Computed values

r2SCAN+rVV10 predicts that a trigonal Mg2NiO3(11-20) slab [P-3m1, trigonal] (t_film = 4.5 Å) has an EA of 3.01 eV.

MN12-L gives Pt incorporated on the Ni sublattice (Pt(Ni)) in hexagonal Mg5Ni [P-62m, hexagonal] (sublattice concentration 1/6) a DOS within ~0.4 eV of EF of 0.424 states/eV per atom.

MVS gives triclinic Mo9Ta2 [P-1, triclinic] a DOS within ~0.4 eV of EF of 0.485 states/eV per atom.

r²SCAN gives monoclinic Li3OPS3 [Cm, monoclinic] a computed Eg of 3.52 eV.

HSE06 predicts that Al incorporated on the Co sublattice (Al(Co)) in orthorhombic BCoNi [Fdd2, orthorhombic] (sublattice concentration 1/8) (remark: doubtful: it includes the strain energy of another functional's geometry) has a substitution energy of -0.87 eV.

LDA predicts that a hexagonal GePdTi(11-20) slab [P63mc, hexagonal] (t_film = 6.3 Å) has an E_vac − EF of 4.94 eV.

r²SCAN gives a neutral As vacancy (site 3 of 4) in In2AlAs2Sb [P1] (24-atom cell) an average nearest-neighbor outward relaxation at the defect site of -0.243 angstrom and a maximum atomic displacement in the host lattice of 0.745 angstrom.

HISS gives Nb incorporated on the Al sublattice (Nb(Al)) (6-fold site) in trigonal Al3Pt2 [P-3m1, trigonal] (sublattice concentration 1/18) a DOS within ~0.4 eV of EF of 0.174 states/eV per atom.

r2SCAN+rVV10 gives a tetragonal Nb8Ni(110) slab [I4/mmm, tetragonal] (t_film = 20.3 Å) an E_vac − EF of 4.78 eV.

LDA predicts that Rh incorporated on the Co sublattice (Rh(Co)) (6-fold site) in hexagonal Al5Co2 [P63/mmc, hexagonal] (sublattice concentration 1/8) (remark: doubtful: the average over energy may be far from the value at the Fermi level itself, and can even change the other way) has a DOS within ~0.4 eV of EF of 0.271 states/eV per atom.

HISS predicts that tetragonal Br2Cr [P42/mnm, tetragonal] has a computed Eg of 4.03 eV.

r²SCAN gives a neutral Y vacancy (next to 3 Bi and 3 Te) in Y8SiBi3Te4 [R-3m] (32-atom cell) a DOS within ~0.4 eV of EF of 0.263 states/eV per atom.

HISS gives a (100) film of Ba2F6Mg (thickness: approx. 8 Å, indexing: ordered cell) a computed Eg of 8.54 eV.

vdW-DF2 gives monoclinic MoPt2W [C2/m, monoclinic] a DOS within ~0.4 eV of EF of 0.755 states/eV per atom and an enthalpy of mixing ΔH_mix from the Pmma end members MoPt and WPt of -2.824 meV/atom.

PET-MAD-S 1.6+D3(BJ) (machine-learned potential) gives trigonal Al2Mg2S3Te2 [P-3m1, trigonal] a volume of 23.8 Å3/atom.

PET-OMat-S (machine-learned potential) gives monoclinic Ag6CsNa4P4Rb [P2/m, monoclinic] an E_form of -0.30 eV atom⁻¹.